Calculated properties

Formula	Symmetry	Method	Result
Sr₃PtZn	P2₁/m	DFT-r2SCAN	46 component of the elastic stiffness tensor in Voigt notation -2.5 GPa
Cs₂PuBr₂Cl₄	I4/mmm	r2SCAN+U	average Bader charge of Cs 0.89 e; average Bader charge of Pu 2.21 e; average Bader charge of Br -0.63 e; average Bader charge of Cl -0.68 e
RbKCrS₃	C2/c	r2SCAN+rVV10	net magnetization 0.33 μB per atom
CsGeP	P6₃mc	r2SCAN+rVV10	ab-plane hole mass 0.92 m_e; hole effective mass along c 0.19 m_e
Sr₂GaSi	Amm2	DFT-r2SCAN	EFG tensor eigenvalue Vzz for Ga -2.49 ×10²¹ V/m²; electric field gradient asymmetry η at the gallium nucleus 0.53; unsigned quadrupole coupling constant (QCC) of Ga 10.3 MHz; max. NQR freq. (Ga) 5.38 MHz; EFG tensor eigenvalue Vzz for Si 1.57 ×10²¹ V/m²; electric field gradient asymmetry η at the silicon nucleus 0.99
double perovskite Cs₂AgFeBr₆	-	r2SCAN+U+rVV10	calculated electronic band gap 0.76 eV
Ni₉Ga₂Sb	P4/mmm	DFT-r2SCAN	unscreened plasma frequency 1.72 eV; RMS Fermi velocity 1.72 ×10⁵ m/s; ρ·λ 32.3 ×10⁻¹⁶ Ω m²; minimum plasma frequency 0.84 eV; maximum plasma energy ħω_p 2.03 eV; ρ0λ along the best axis 23.3 ×10⁻¹⁶ Ω m²
NaPdUSe3	Cmcm	r2SCAN shifted to the HSE06 gap	long-wavelength refractive index 3.46; ε∞ 12.0; optical constant n at 589 nm 2.63; birefringence Δn at long wavelengths 1.024; refractive-index anisotropy at 589 nm 0.711; direct absorption edge (α = 1 μm⁻¹) 0.86 eV